{"compound": "a-SiO2 slab with 4.1 surface OH per nm²", "system": "reaction O-H* + Ru(EtCp)(dmpd) → O-Ru(EtCp)* + Hdmpd (Ru(EtCp)(dmpd) = (2,4-dimethylpentadienyl)(ethylcyclopentadienyl)ruthenium), 1.45 nm² cell, gas at 10 Pa", "method": "transition-state theory on ωB97M-V//r2SCAN+rVV10", "remark": "r2SCAN+rVV10 missed its lab check on sticking probabilities; an approximate top, which may be no true saddle; one patch of a glass that a learned potential made; the product can fall back, so it assumes a further step that takes 1 s; the slab has a lower form", "lg(r_net / s⁻¹) per site, competing pathways excluded, T = 150 °C": -2.8, "lg(r_net / s⁻¹) per site, competing pathways excluded, T = 250 °C": -1.0, "lg(r_net / s⁻¹) per site, competing pathways excluded, T = 350 °C": 0.0, "lg(r_net / s⁻¹) per site, competing pathways excluded, T = 450 °C": 0.6}
{"compound": "TiN(111) terminated by a full O overlayer where the next N plane would sit, with one H per three O", "system": "reaction C5H13O3Si* + H* → C5H14O3Si at a full inhibitor layer of trimethoxy(propyl)silane (bound by Si(nPr)(OMe)3 + H* → SiC5H13O2* + CH4O; 1.8 per nm²), 1.62 nm² cell", "method": "transition-state theory on optB88-vdW//r2SCAN+rVV10", "remark": "r2SCAN+rVV10 missed its lab check on layers' densities and losses; with estimated vibrations", "lg(r_net / s⁻¹) per site, competing pathways excluded, T = 150 °C": -21.6, "lg(r_net / s⁻¹) per site, competing pathways excluded, T = 250 °C": -13.6, "lg(r_net / s⁻¹) per site, competing pathways excluded, T = 350 °C": -8.2, "lg(r_net / s⁻¹) per site, competing pathways excluded, T = 450 °C": -4.4}